## Ag₂Al (Cm)
r²SCAN results
interband ε2 (3 eV): 10
interband ε2 (5 eV): 3.7

## LaMg2GaSn (I4mm)
r²SCAN results
interband ε2 (3 eV): 13
interband ε2 (5 eV): 8.2